Calculated properties

According to DFT-r2SCAN, Hf2RhAg3 in P4mm has a logarithmic volume derivative of the magnetic moment of 0.52 and a bulk modulus (K) of 144 GPa.